Simulation summary

BaCuAl2 (Cmcm) was studied in r2SCAN meta-GGA, where its heat of formation equals -0.32 eV per atom.
Within r2SCAN meta-GGA, LaAgS2O8 (P-1, no. 2) is found to have a heat of formation of -1.96 eV per atom.